Computed values

harmonic transition-state theory on rev-vdW-DF2 run on the reaction Ru(CH2CHCH2)2(cod)* → Ru(CH2CHCH2)(CH2CCH2)(cod)* + H* on Ru(0001) precovered with 10.1 H per nm², 1.59 nm² cell, cod: 1,5-cyclooctadiene (remark: this method missed its lab check on clean surfaces' barriers; the search may have missed a lower arrangement of the layer; any barrier to entering the layer is left out; may be too fast, as any rise to the separated fragments isn't counted) finished: decadic logarithm of the reactive sticking coefficient at 300 °C in the absence of blocking by the layer = -0.1